First-principles data

Q: What does r2SCAN give for Si on Hf's site near the interface of monoclinic HfO2(001) on amorphous SiO2 (5.8 Å into the monoclinic HfO2 from interface 1, at a site bonded to 7 O, Fermi level at the VBM of monoclinic HfO2, against Si and hcp Hf) (remark: one site in one model; not checked against measurements)?
A: The formation energy (charge 0) is 4.69 eV, the formation energy (charge -1) is 8.77 eV and the formation energy (charge -2) is 13.06 eV.

Q: What does rev-vdW-DF2 give for HI adsorbed on Mo(110) precovered with 1.8 CH2CHCHCH2 per nm² (1.12 nm² cell) (remark: the layer has a lower arrangement that the search missed)?
A: The net Bader charge on the adsorbate is -0.23 e, the work function change on adsorption is -0.11 eV and the highest harmonic wavenumber of the adsorbate is 1246 cm-1.

Q: What does rev-vdW-DF2//r²SCAN+rVV10 give for the reaction Mg(tfac)* + Cl* → Mg vacancy + MgCl(tfac)(g) (tfac = trifluoroacetylacetonate) at a top Mg atom (originally bonded to 5 Cl) on MgCl2(10-14) surface (lateral cell area of 1.56 nm²) (remark: not checked against measurements)?
A: The desorption energy of the etch product is 2.53 eV.

Task: estimate the PBEsol on HSE06 geometries result for a chromium-on-tin substitution (Cr(Sn)) in tetragonal rutile tin dioxide (charge 0, spin 1, about D2h symmetry, nucleus: O with 1 Cr at 1.96 Å and 2 Sn at 2.08 Å, 1.96 Å from the atom with the most spin, mean of 4 alike).
Answer: isotropic ¹⁷O hyperfine coupling a 1.89 MHz, axial ¹⁷O hyperfine coupling b (A∥ = a + 2b) 1.51 MHz, quadrupole coupling eQVzz/h of ¹⁷O 5.51 MHz and net spin on the atom (in its Voronoi cell) 0.011 electrons

Q: What does HSE06 on r²SCAN geometries give for a Zn atom (bonded to 4 O at 1.94 to 1.97 Å) in amorphous In-Ga-Zn oxide (In:Ga:Zn = 1:1:2) (defect-free, quenched sample 7) (remark: such values missed their lab check; a learned potential made the glass; the sign means little, as η is near 1)?
A: The quadrupole coupling C_Q of ⁶⁷Zn is 16.2 MHz.

Task: estimate the r2SCAN result for an O atom (bonded to 2 In and 2 Zn; 3.03 Å from the defect) at interstitial H (charge +1; as a hydroxyl; nearest metals Zn at 2.4 Å, Zn at 2.6 Å, In at 2.7 Å, In at 2.9 Å and In at 2.9 Å) in a-InZnO (In:Zn = 2:1) (remark: not checked against measurements; a learned potential made the glass; without the cell's charged background, about 0.2 eV higher per unit of positive charge; with the core hole its sign may differ).
Answer: initial-state O 1s binding-energy shift (relative to its element's mean in the defect-free film) 0.15 eV and initial-state O 1s binding-energy shift (relative to the same atom without the defect) 0.12 eV

Task: estimate the HSE06 result for an N atom (bonded to 1 N at 1.26 Å and 2 Ga at 2.02 to 2.08 Å; 1.6 Å from the defect's centre; 5.7 Å into the GaN from the interface at the N face (000-1) of GaN) at a Ga vacancy (charge +3; 4.2 Å into the GaN from the interface at the N face (000-1) of GaN) in a stack of Al2O3 layer on the (0001) surface of GaN (remark: one small model of the interface; the glass has partly ordered; atoms move off their sites).
Answer: intrinsic-atomic-orbital (IAO) charge of N (ground state) -0.36 e

Task: estimate the rev-vdW-DF2//r²SCAN+rVV10 result for the reaction ZrH2* + F* + H2(g) → ZrH3* + HF(g) at the added Zr atom (originally bonded to 6 F) on β-phase ZrF4(100) with a single added ZrF4 unit (lateral cell area of 1.54 nm²) (remark: not checked against measurements).
Answer: reaction energy of the ligand's uptake 1.92 eV

Q: What does ωB97M-V/SMD//B3LYP-D4 give for the aqueous cleavage of the Si-Sb bond of SiH2(OH)-SbH2 (a cluster model of antimony-doped silicon) by acid hydrolysis with H3O⁺ (3 further explicit waters, etchant at 1 mol/L, associative path) (remark: this method missed its lab check; no saddle was found, so a constrained structure stands in for it; probably too high, as the hydronium must stay beside the bond)?
A: The Gibbs energy of the second transition state relative to the separated reactants (Si-O forms, 25 °C) is 97.3 kJ/mol.

Q: What does r2SCAN give for an In atom (bonded to 6 O at 2.09 to 2.53 Å) in a-InZnO (In:Zn = 1:2) (melt-quench model no. 7, without defects) (remark: such values missed their lab check, which had only other elements; a learned potential made the glass)?
A: The quadrupole coupling C_Q of ¹¹⁵In is 362 MHz and the field-gradient asymmetry η is 0.67.

Task: estimate the r²SCAN+rVV10 result for an adsorbed Au monomer on compressively strained Ta(110) (3%, biaxial).
Answer: distance to the nearest Ta atom (at the easiest hop's saddle) 2.63 Å, height above the clean surface's outermost atom (at the easiest hop's saddle) 2.15 Å, Bader charge (at the easiest hop's saddle) -0.69 e and magnitude of its Hirshfeld spin moment (at the easiest hop's saddle) 0.00 μB

Task: estimate the ωB97M-V/C-PCM//B3LYP-D4 result for the aqueous cleavage of the Sn-O bond of Sn(CH3)(OH)2-OSn(OH)2CH3 (a cluster model of a tin-oxo resist) by HCl (3 further explicit waters, etchant at 1 mol/L, its parts already together, a path on which the metal first binds the new group) (remark: this method missed its lab check; the change with temperature is unreliable; the vibrations don't confirm a saddle; the metal has fewer neighbors than in many solids, so may react far more easily than its film; the metal may hold too few waters; ωB97M-V's barriers on metals are below measured ones; forms with a further bridge, which can be much lower, were left out).
Answer: log10 of the Eyring rate per bond in s⁻¹ (80 °C, 1 mol/L of preassociated etchant) 10.1

Q: What does HSE06 give for a cobalt-on-magnesium substitution (Co(Mg)) in magnesium oxide (Fm-3m) (charge 0, spin 3/2, about D2h symmetry, nucleus: Co with 6 O at 2.12 to 2.13 Å, part of the defect and with the most spin)?
A: The net spin on the atom (in its Voronoi cell) is 2.720 electrons, the net s spin on the atom (in its PAW sphere) is 0.006 electrons, the net p spin on the atom (in its PAW sphere) is 0.009 electrons and the net d spin on the atom (in its PAW sphere) is 2.695 electrons.

Task: estimate the r2SCAN result for Cl substituting for Al at the Σ5 (310)[001] symmetric tilt grain boundary in IrAl with the CsCl structure (replacing Al at the most compressed boundary site, coverage of one solute atom per 0.85 nm²) (remark: not checked against measurements).
Answer: segregation energy from a substitutional site in bulk IrAl (negative if bound) 0.65 eV

Q: What does RPBE on rescaled r²SCAN geometries give for the substitutional Ru-Ru pair on Al sites in aluminum (Fm-3m) (4.03 Å pair in a 108-site cell, parent sites 3.99 Å apart, 4 host atoms common to both first shells) (remark: the same calculation in r2SCAN missed its lab check on indium's pairs in Cu and Ag; the interaction reaches far, so further shells and periodic images may matter; may not be converged with the k-mesh)?
A: The binding energy (positive if they attract) is -0.001 eV.

Task: estimate the ωB97M-V/C-PCM//B3LYP-D4 result for Si–N bond cleavage in SiF3-NHBH2 (a cluster model of SiBN) by OH⁻ in aqueous solution (associative pathway, 3 additional explicit waters, etchant concentration 1 mol/L) (remark: this method missed its lab check; ωB97M-V's Si-N barriers are far below those from measured etch rates).
Answer: Gibbs energy barrier at 25 °C (largest rise from the reactants or any minimum reached first) 98.4 kJ/mol and log10 of the Eyring rate per bond in s⁻¹ (25 °C, 1 mol/L of etchant) -4.4

Task: estimate the rev-vdW-DF2 result for Ru at the coincidence interface of Ir(111) with two sheets of graphene (one solute atom per 0.83 nm², matched at 13:16 surface cells, rotated by 13.9°, graphene strained by -0.5% and -0.5%) (remark: not checked against measurements; an idealized interface, with no sites tried inside the graphene).
Answer: segregation energy from a substitutional site in bulk Ir (negative if bound) (most stable site) -0.09 eV

Task: estimate the PBEsol result for Hf0.5Zr0.5O2 with the monoclinic P21/c structure, Sr acceptors on 6.25% of the cation sublattice, O-site vacancies (3.12%) providing charge compensation (epitaxially strained to the (111) plane of the polar phase at 0% biaxial strain, in its own lowest-energy orientation, single Hf15Zr15Sr2O62 SQS) (remark: not checked against measurements; the monoclinic phase is strongly distorted).
Answer: energy relative to the polar Pca21 film 50.5 meV per formula unit

Q: What does r²SCAN ΔSCF on r²SCAN+rVV10 geometries give for a surface Co atom (bonded to 9 Co, and to Cl of the adsorbate; 0.1 Å above the adsorbate-free surface's top heavy atom; one of 5 alike) beside the adsorbed product of the step TiCl4 → TiCl3* + Cl* on pristine cobalt (0001) substrate (at a coverage of 1.19/nm²) (remark: its lab check passed, but had no case like this; the product may have lower forms; about the mean of a spin-split line)?
A: The core-level Co 2p3/2 binding-energy shift (relative to the substrate's own line) is -0.14 eV, the initial-state part of the Co 2p3/2 shift (relative to the substrate's own line) is -0.17 eV and the final-state (screening) part of the Co 2p3/2 shift (relative to the substrate's own line) is 0.03 eV.

Q: What does PBE0-D3(BJ)/SMD//B3LYP-D4 give for the aqueous cleavage of the Si-N bond of SiF3-N(SiH3)2 (a cluster model of silicon nitride) by acid hydrolysis with H3O⁺ (1 further explicit water, etchant at 1 mol/L, associative path) (remark: this method missed its lab check; with so few waters the separated reactants lie too high, so the etchant seems too reactive)?
A: The Gibbs energy of the reactant complex relative to the separated reactants (25 °C) is 29.5 kJ/mol, the Gibbs energy of the first transition state relative to the separated reactants (Si-O forms, 25 °C) is 93.7 kJ/mol, the Gibbs energy of the first intermediate relative to the separated reactants (adduct, 25 °C) is 82.8 kJ/mol, the Gibbs energy of the second transition state relative to the separated reactants (H transfer, 25 °C) is 87.5 kJ/mol, the Gibbs energy of the second intermediate relative to the separated reactants (adduct, 25 °C) is 41.5 kJ/mol and the Gibbs energy of the third transition state relative to the separated reactants (Si-N breaks and H transfer, 25 °C) is 62.8 kJ/mol.

Q: What does ωB97M-V with measured sublimation enthalpies give for the reaction WCl5(g) + 5/4 CH3OH(g) → W(s) + 5/4 CO(g) + 5 HCl(g) (remark: this method missed its lab check)?
A: The reaction enthalpy at 298 K is 1.02 eV.

Q: What does r²SCAN+rVV10 give for a cobalt-on-zinc substitution (Co(Zn)) in ordered Mg0.5Zn0.5Se (P-4m2) (alloy with ordered site occupancies)?
A: The distance from the Co atom to its nearest neighbour, Se (charge +1) is 2.38 Å, the displacement of the Co atom from the lattice site (charge +1) is 0.01 Å, the distance from the Co atom to its nearest neighbour, Se (charge 0) is 2.44 Å, the displacement of the Co atom from the lattice site (charge 0) is 0.01 Å, the distance from the Co atom to its nearest neighbour, Se (charge -1) is 2.42 Å and the displacement of the Co atom from the lattice site (charge -1) is 0.13 Å.

Q: What does r2SCAN give for an O atom (bonded to 1 In and 2 Ga at 1.81 to 2.13 Å) in amorphous In-Ga oxide (In:Ga = 1:5) (defect-free, quenched sample 8) (remark: such values missed their lab check; a learned potential made the glass)?
A: The quadrupole coupling C_Q of ¹⁷O is 7.27 MHz and the field-gradient asymmetry η is 0.09.

Task: estimate the rev-vdW-DF2 result for an ordered monolayer of the carboxylic acid C19H38O2 (R-COOH → RCOO* + ½ H2, R = octadecyl) on bare Pt(111) (5 molecules per nm², 1 per cell) (remark: this kind of calculation missed its lab check).
Answer: monolayer thickness (from the uncoated surface's top atom to the molecules', not counting H) 22.2 Å